| crystal | space group | case | theory | remark | average distance from Pt to its 12 nearest neighbors [angstrom] | average distance from Ni to its 12 nearest neighbors [angstrom] |
|---|---|---|---|---|---|---|
| VFe<sub>2</sub>NiPt | P2/c | 2/2 superlattice | DFT (PBEsol) | doubtful | 2.628 | 2.532 |
| NiPtAu<sub>2</sub>Ag<sub>4</sub> | Pc | 2/2 superlattice | DFT (r2SCAN) | - | 2.818 | 2.800 |